Computed values

[PET-OMat-S+D3(BJ) (machine-learned potential)] HfZrS4 (P-3m1), 1 + 1 superlattice: volume = 21.7 Å³/atom
[DFT (PBE)] TiPtSi (F-43m): density = 8.758 g/cm³, mean distance to the nearest neighbour = 2.556 Å, lattice constant a = 5.902 Å, mean distance from Si to its 4 nearest neighbours = 2.556 Å
[r2SCAN+rVV10] WSeTe, 2D sheet, two layers, parallel, Se over a hollow (remark: doubtful): electron affinity = 3.37 eV
[PBE+D3(BJ)] In2SeS, 2D sheet: formation energy = -0.48 eV/atom
[SCAN] Nb4AsP3 (Cm) (remark: doubtful: it includes the strain energy of another functional's geometry): formation energy = -1.00 eV/atom
[DFT-LDA] VSnSe2S2 (P2/m), 2 + 2 superlattice: density of states within about 0.4 eV of the Fermi level = 0.575 states/eV per atom, spin polarisation near the Fermi level = 20.94 %, largest spin moment on one atom = 0.589 μB
[DFT-LDA] AlGaPAs (Pmm2), 1 + 1 superlattice: calculated band gap = 1.13 eV
[PET-OMAD-S (machine-learned potential)] Mg2Pt2TlHgSi2 (P3m1), 2 + 2 superlattice: volume = 19.6 Å³/atom